crystal  space group  system  theory  remark  result
Si  #227  Ge interstitial at the 90° Shockley partial dislocation, Burgers vector 1/6⟨112⟩, line along ⟨110⟩, glide plane (111), core structure: glide set, with the single-period reconstruction, one defect per 15.4 Å of line  dielectric-dependent r2SCAN hybrid on r2SCAN geometries  the same calculation in r2SCAN missed its lab check; the clean core has a lower form, which was corrected for  Eb to the dislocation (Eb > 0 attractive), EF at midgap, q_core = 0, q_bulk = +2 2.17 eV
Nb  #229  Nb vacancy at the 1/2⟨111⟩ screw dislocation line, 1/2⟨111⟩ dislocation, line along ⟨111⟩, one defect every 8.5 Å along the dislocation  GGA-PBEsol  the same calculation in r2SCAN missed its lab check in other metals  defect–dislocation interaction energy, with attraction counted as positive 0.56 eV
AlSb  #216  substitutional Ga on the Al site at the Al-core 30° Shockley partial, Burgers vector 1/6⟨112⟩, line along ⟨110⟩, glide plane (111), core structure: glide set, with its core atoms paired along the line, one defect per 17.5 Å of line  dielectric-dependent r2SCAN hybrid on r2SCAN geometries  the same calculation in r2SCAN missed its lab check in Si  Eb to the dislocation (q = 0, Eb > 0 attractive) 0.21 eV
CdTe  F-43m  Al on Cd's site at the Te core of the Frank partial of interstitial type, Burgers vector 1/3⟨111⟩, line along ⟨110⟩, fault plane (111), lowest core structure found, one defect per 18.5 Å of line  dielectric-dependent r2SCAN hybrid on r2SCAN geometries  the same calculation in r2SCAN missed its lab check in Si; includes the potential of a charged line, which depends on the cell  Eb to the dislocation (q = +1, Eb > 0 attractive) 0.41 eV
GaN  P63mc  Cd on Ga's site at the perfect basal screw dislocation, Burgers vector 1/3⟨11-20⟩, line along ⟨11-20⟩, core structure: shuffle set, in the middle of a six-membered ring, one defect per 12.7 Å of line  r²SCAN  this method missed its lab check in Si  segregation energy to the dislocation with EF at VBM + 0.16 eV, sign chosen so that positive means attraction 1.55 eV; segregation energy to the dislocation with EF at VBM + 2.15 eV, sign chosen so that positive means attraction 1.14 eV
GaP  #216  Li interstitial at the P-core Lomer dislocation, Burgers vector 1/2⟨110⟩, line along ⟨110⟩, glide plane (001), core structure: 5/7 ring, one defect per 15.4 Å of line  r²SCAN  this method missed its lab check in Si; may be much too strong, as the cell's other dislocations add to the shear; the core shifts or is rebuilt, so it depends on the defects' spacing; includes the potential of a charged line, which depends on the cell; the crystal between the cell's cores is strongly sheared  segregation energy to the dislocation with EF at VBM + 0.34 eV, sign chosen so that positive means attraction -0.07 eV; segregation energy to the dislocation with EF at VBM + 1.14 eV, sign chosen so that positive means attraction 0.67 eV
GaAs  #216  Mn_Ga at the perfect screw dislocation, Burgers vector 1/2⟨110⟩, line along ⟨110⟩, core structure: glide set, reconstructed with a double period, one defect per 16.0 Å of line  HSE06 on r2SCAN geometries  the same calculation in r2SCAN missed its lab check in Si  Eb to the dislocation (q = -1, Eb > 0 attractive) 0.52 eV; Eb to the dislocation (q = 0, Eb > 0 attractive) 0.75 eV
BAs  #216  Au substituting for B at the As core of a 90° Shockley partial, Burgers vector 1/6⟨112⟩, line along ⟨110⟩, glide plane (111), core structure: glide set, with the double-period reconstruction, one defect per 13.5 Å of line  r²SCAN  this method missed its lab check in Si; the core shifts or is rebuilt, so it depends on the defects' spacing; the clean dislocation would itself be charged; includes the potential of a charged line, which depends on the cell  binding energy to the dislocation, positive if they attract, Fermi level 46% of the way up the gap, charge -2 at the core and -1 in the bulk 3.55 eV
AlAs  F-43m  O on As's site at the As core of the 30° Shockley partial, Burgers vector 1/6⟨112⟩, line along ⟨110⟩, glide plane (111), core structure: glide set, with its core atoms paired along the line, one defect per 16.1 Å of line  r²SCAN  this method missed its lab check in Si; includes the potential of a charged line, which depends on the cell  Eb to the dislocation (Eb > 0 attractive), EF at midgap, q_core = -1, q_bulk = +1 2.27 eV; Eb to the dislocation (q = +1, Eb > 0 attractive) 0.66 eV; Eb to the dislocation (q = -1, Eb > 0 attractive) 2.89 eV
InP  #216  Se substituting for P at the In core of a 30° Shockley partial, Burgers vector 1/6⟨112⟩, line along ⟨110⟩, glide plane (111), core structure: glide set, with its core atoms paired along the line, one defect per 16.7 Å of line  HSE06 on r2SCAN geometries  the same calculation in r2SCAN missed its lab check in Si; includes the potential of a charged line, which depends on the cell  Eb to the dislocation (q = +1, Eb > 0 attractive) 0.29 eV
AlN  #186  C_N at an a-type edge threading dislocation, Burgers vector 1/3⟨11-20⟩, line along [0001], glide plane (1-100), core structure: 4 ring, one defect per 10.0 Å of line  HSE06 on r2SCAN geometries  the same calculation in r2SCAN missed its lab check in Si  segregation energy to the dislocation with EF at VBM + 0.5 eV, sign chosen so that positive means attraction 4.22 eV; segregation energy to the dislocation with EF at VBM + 3.72 eV, sign chosen so that positive means attraction 1.97 eV
ZnO  #186  Na_Zn at a c-type screw threading dislocation, [0001] Burgers vector, [0001] line, energetically preferred core among those found, defect–defect distance along the line 10.4 Å  r²SCAN  this method missed its lab check in Si  segregation energy to the dislocation with EF at VBM + 0.1 eV, sign chosen so that positive means attraction 1.73 eV; segregation energy to the dislocation with EF at VBM + 1.17 eV, sign chosen so that positive means attraction 1.37 eV